At the DFT-r2SCAN level, ZrSi₂O₆ in C2/c, no. 15 shows a lattice thermal conductivity in r2SCAN at 300 K in the best direction of 12.20 W/(m K). According to DFT-r2SCAN, Ca2Al2O5 in Ima2 has a lattice thermal conductivity in r2SCAN at 300 K in the best direction of 6.24 W/(m K). At the DFT-r2SCAN level, breyite (CaSiO3) in P-1 shows a lattice thermal conductivity in r2SCAN at 300 K in the best direction of 3.69 W/(m K). At the DFT-r2SCAN level, YCa₂SbO₆ in P2₁/c, no. 14 shows a lattice thermal conductivity in r2SCAN at 300 K in the best direction of 4.50 W/(m K). At the DFT-r2SCAN level, Sc₄Y₃LaO₁₂ in Pm, no. 6 shows a lattice thermal conductivity in r2SCAN at 300 K in the best direction of 3.14 W/(m K). According to DFT-r2SCAN, Ba₃SiO₅ in I4/mcm, no. 140 has a lattice thermal conductivity in r2SCAN at 300 K in the best direction of 1.41 W/(m K). At the DFT-r2SCAN level, K2NiF4-type ZrBa₂O₄ shows a lattice thermal conductivity in r2SCAN at 300 K in the best direction of 3.92 W/(m K). At the DFT-r2SCAN level, TiIn₂O₅ in Pnma, no. 62 shows a lattice thermal conductivity in r2SCAN at 300 K in the best direction of 5.90 W/(m K). According to DFT-r2SCAN, Al₁₀MgO₁₆ in R3m, no. 160 has a lattice thermal conductivity in r2SCAN at 300 K in the best direction of 26.04 W/(m K). According to DFT-r2SCAN, BeY₂O₄ in Pnma, no. 62 has a lattice thermal conductivity in r2SCAN at 300 K in the best direction of 5.78 W/(m K). According to DFT-r2SCAN, zircon-type VLaO₄ has a lattice thermal conductivity in r2SCAN at 300 K in the best direction of 9.96 W/(m K). According to DFT-r2SCAN, ScY₃O₆ in Ia3̄, no. 206 has a lattice thermal conductivity in r2SCAN at 300 K in the best direction of 8.89 W/(m K).